DFT results

Q: What does GLLB-SC give for MgSnP2 in I-42d?
A: The computed min. direct gap is 2.409 eV.